Calculated properties

Within HSE06 on r2SCAN+rVV10 geometries, O-deficient orthorhombic Pca2_1 Hf0.5Zr0.5O2 with uncompensated vacancies on 1.56% of the O sites ((111) film, -2% biaxial strain, Hf16Zr16O63 SQS cell, homogeneous polarization switching via Pbcm with O crossing the cation planes) (remark: not checked against measurements) is found to have a polarization reversal barrier of 155.3 meV per formula unit. Within DFT (r2SCAN), a Zn atom (with a share of the trapped electrons; neighbours O at 1.79, 1.83 and 2.50 Å; nearest metal Zn at 2.81 Å; 2.21 Å from the defect) at an O vacancy (charge 0; the missing O was bonded to 1 Ga and 2 Zn; nearest metals Ga at 1.5 Å, Zn at 1.5 Å, Zn at 2.2 Å, Zn at 3.2 Å and Zn at 3.6 Å) in non-crystalline Ga-Zn oxide of metal composition Ga:Zn = 1:5 (remark: not checked against measurements; a learned potential made the glass; with the core hole its sign may differ) is found to have a Zn 1s XPS binding energy shift (initial-state approximation) referenced to the mean of all Zn sites in the defect-free film of 1.26 eV and an initial-state zinc 1s core-electron binding energy minus that of the same atom without the defect of 1.41 eV. Mercury incorporated on the zirconium sublattice in monoclinic ZrO2 [P21/c] (charge -1, spin 1/2, about C1 symmetry, nucleus: O with 3 Zr at 2.15 to 2.25 Å and 1 Hg at 2.22 Å, 4.37 Å from the atom with the most spin) was studied in hybrid DFT (HSE06) (remark: this charge is never the stable one), where its ¹⁷O A-tensor eigenvalue of smallest magnitude equals -12.1 MHz, its ¹⁷O A-tensor eigenvalue of intermediate magnitude equals -12.3 MHz, its largest-magnitude principal value of the ¹⁷O hyperfine tensor equals -55.9 MHz and its core-polarisation term of the isotropic ¹⁷O HFCC equals 12.3 MHz. Within a mean-field microkinetic model on r2SCAN+rVV10//rev-vdW-DF2 (worse than guessing on published processes), thermal Mo(EtBz)2/O2/H2 ALD of Mo on Mo(321) (doses: 10 Pa for 2 s then 100 Pa for 10 s then 100 Pa for 10 s, with 5 s purges, PhEt: ethylbenzene) (remark: this model missed its lab check; every site acts as a step edge in the model; the precursor already loosens a ligand as it lands; the model has no sink for the precursor's carbon, so any that stays limits growth; saturation is unsure, as dense layers rebuild the surface; no growth of Mo, with solid MoO2 favoured; that may be false, as this functional puts deposition too far uphill; the lack of growth may be false, as a ligand can't leave in the model) is found to have a net Mo GPC at 100 °C of 0.00 atoms/nm², a net Mo GPC at 200 °C of 0.00 atoms/nm² and a net Mo GPC at 300 °C of 0.00 atoms/nm².